Simulation summary

Crystal	Symmetry	Case	Functional	Lowest zone-centre optic mode frequency (negative when imaginary) [cm⁻¹]
tetragonal SnHfSr2O6	I4/m	+2% uniaxial strain along [110]	SevenNet-0+D3(BJ) (machine-learned potential)	-100.9
trigonal BiCa2Cl	P3m1	-	LDA	83.41
Ac2ZnPb	Fm-3m	-	PET-OMat-S (machine-learned potential)	67.79
KLaZr2O6	Pmm2	-	MACE-MPA-0+D3(BJ) (machine-learned potential)	49.13
cubic CsSbP2	Fd-3m	-	SevenNet-l3i5 (machine-learned potential)	-123.1
trigonal WNb6C2N5	P3m1	-	MACE-MPA-0 (machine-learned potential)	48.28
MgCd3S2Se2	P3m1	on the lattice of MgZn3S2Se2	PET-MAD-S 1.6 (machine-learned potential)	-29.92
rhombohedral Ta3Sb2	R-3m	-	MACE-MPA-0 (machine-learned potential)	31.79
NiRuCl6	-	nanosheet, -0.5% biaxial strain in its plane	MACE-MPA-0 (machine-learned potential)	100.1
tetragonal Cd2Na5As3	I4/mmm	-	PET-OMat-S (machine-learned potential)	52.57
hexagonal niobium monophosphide	P-6m2	-	PBEsol	343.6
GaAlPSb	Pmm2	-	PBEsol	72.74
tetragonal CoMn3	P4/mmm	-	PET-OMat-S (machine-learned potential)	53.43
cubic Zr2CaBaO6	Fm-3m	-	PBEsol	-194.6
hexagonal niobium monoarsenide	P-6m2	-	PET-MAD-S 1.6 (machine-learned potential)	262.7
Ga5AlN2P4	Cm	-	MACE-MPA-0 (machine-learned potential)	83.28